{"compound": "aluminum antimonide AlSb", "system": "La incorporated on the Al sublattice (LaAl), zero net charge, vacancy-interstitial-type complex with lanthanum off-center, concentration 1x10^20 cm^-3", "method": "r2SCAN + T-matrix and Boltzmann transport", "remark": "this method missed its lab check; rough, as an atom is too loosely held to be harmonic", "average phonon-defect scattering rate at 0.5 THz due to the mass difference only [ns⁻¹]": 0.063, "average phonon-defect scattering rate at 1 THz due to the mass difference only [ns⁻¹]": 1.9, "average phonon-defect scattering rate at 1.5 THz due to the mass difference only [ns⁻¹]": 44, "average phonon-defect scattering rate at 2 THz due to the mass difference only [ns⁻¹]": 39, "average phonon-defect scattering rate at 3 THz due to the mass difference only [ns⁻¹]": 20}
{"compound": "Ge", "system": "Cr at a substitutional site (CrGe), charge state 0, 2 unpaired spins, defect concentration 1e20 cm⁻³", "method": "PBEsol (partly with r2SCAN force constants) + T-matrix and Boltzmann transport", "remark": "the same calculation in r2SCAN missed its lab check; leaves out scattering by the defect's spin or reorientation; from a small supercell, whose images affect the defect strongly; the host's gap nearly or wholly closes in this functional; sensitive to a small gap between the defect's levels", "average phonon-defect scattering rate at 0.5 THz due to the mass difference only [ns⁻¹]": 0.0011, "average phonon-defect scattering rate at 1 THz due to the mass difference only [ns⁻¹]": 0.020, "average phonon-defect scattering rate at 1.5 THz due to the mass difference only [ns⁻¹]": 0.17, "average phonon-defect scattering rate at 2 THz due to the mass difference only [ns⁻¹]": 1.3, "average phonon-defect scattering rate at 3 THz due to the mass difference only [ns⁻¹]": 3.6, "average phonon-defect scattering rate at 4 THz due to the mass difference only [ns⁻¹]": 0.77}